Calculated properties

We ran CCSD(T) with measured sublimation enthalpies on the reaction 1/3 [CuCl]3(g) + 1/2 chd(g) → Cu(s) + 1/2 C6H6(g) + HCl(g) (chd: 1,3-cyclohexadiene) and found that its reaction enthalpy at 298 K is -0.01 eV.
We ran ωB97M(2) with measured sublimation enthalpies on the reaction Ni(acac)2(g) + 1/2 (CH3)3CNH2(g) → Ni(s) + 2 Hacac(g) + 3/4 C2H4(g) + 1/2 HCN(g) (Hacac: acetylacetone (enol), acac: acetylacetonate) (remark: the same calculation in ωB97M-V missed its lab check) and found that its reaction enthalpy at 298 K is 1.89 eV.
We ran CCSD(T) with measured sublimation enthalpies and rev-vdW-DF2's formation energy of the solid on the reaction Sc(Me-amd)Cp2(g) + 4 [Al(CH3)2Cl]2(g) → Al3Sc(s) + AlCp(g) + 4 Al(CH3)Cl2(g) + 19/2 C2H4(g) + 2 HCN(g) + 5 H2(g) (Me-amd: N,N'-dimethylacetamidinate) and found that its reaction enthalpy at 298 K is 17.99 eV.
We ran ωB97M(2) with measured sublimation enthalpies and rev-vdW-DF2's formation energy of the solid on the reaction Al(CH3CH(CH2)CH3)3(g) + Ru(dmbd)(CO)3(g) → RuAl(s) + dmbd(g) + 3 CH3C(CH2)CH3(g) + 3 CO(g) + 3/2 H2(g) (dmbd: 2,3-dimethylbutadiene) (remark: the same calculation in ωB97M-V missed its lab check) and found that its reaction enthalpy at 298 K is 3.13 eV.
We ran ωB97M-V with measured sublimation enthalpies and rev-vdW-DF2's formation energy of the solid on the reaction MoF5(g) + 27/4 SiH2I2(g) → MoSi2(s) + 1/4 SiF4(g) + 4 SiFI3(g) + 1/2 SiHI3(g) + 13/2 H2(g) (remark: this method missed its lab check) and found that its reaction enthalpy at 298 K is -8.43 eV.
We ran ωB97M(2) with measured sublimation enthalpies on the reaction CoCp2(g) + 1/3 (CH3)2NNH2(g) → Co(s) + 2 CpH(g) + 2/3 HCN(g) (remark: the same calculation in ωB97M-V missed its lab check) and found that its reaction enthalpy at 298 K is 1.63 eV.
We ran ωB97M-V with measured sublimation enthalpies on the reaction of MoCl$_{4}$ gas with 2 BH$_{3}$ gas to form solid molybdenum, 2 BHCl$_{2}$(g) and 2 H$_{2}$(g) (remark: this method missed its lab check) and found that its reaction enthalpy at 298 K is -3.93 eV.
We ran ωB97M-V with measured sublimation enthalpies and rev-vdW-DF2's formation energy of the solid on the reaction Co(acac)2(g) + 2 SiHCl3(g) + 3 H2(g) → CoSi2(s) + 2 CH3CCC(CH3)O(g) + 6 HCl(g) + 2 H2O(g) (acac: acetylacetonate) (remark: this method missed its lab check) and found that its reaction enthalpy at 298 K is 6.73 eV.
When the reaction Ti(CH$_{3}$CH(CH$_{3}$)O)4(g) + 2 SiH$_{3}$Cl(g) → TiSi$_{2}$(s) + 4 CH$_{3}$C(CH$_{3}$)O(g) + 4 H$_{2}$(g) + 2 HCl(g) is calculated with ωB97M(2) with measured sublimation enthalpies and rev-vdW-DF2's formation energy of the solid (remark: the same calculation in ωB97M-V missed its lab check), the reaction enthalpy at 298 K is 5.86 eV.
When the reaction W(CH3)6(g) + 3 chd(g) → W(s) + 3 C6H6(g) + 6 CH4(g) (chd: 1,3-cyclohexadiene) is calculated with CCSD(T) with measured sublimation enthalpies, the reaction enthalpy at 298 K is -8.05 eV.
When the overall reaction 5 Ti(C$_{6}$H$_{6}$)$_{2}$(g) + 9 SiH$_{2}$Cl$_{2}$(g) → Ti$_{5}$Si$_{3}$(s) + 10 C$_{6}$H$_{6}$(g) + 6 SiHCl$_{3}$(g) + 6 H$_{2}$(g) is calculated with CCSD(T) with measured sublimation enthalpies and rev-vdW-DF2's formation energy of the solid, the reaction enthalpy at 298 K is -6.25 eV.
We ran CCSD(T) with measured sublimation enthalpies on the reaction Ru(Me-amd)2(CO)2(g) + 5 O2(g) → Ru(s) + 6 CO2(g) + 4 HCN(g) + 7 H2(g) (Me-amd: N,N'-dimethylacetamidinate) and found that its reaction enthalpy at 298 K is -16.07 eV.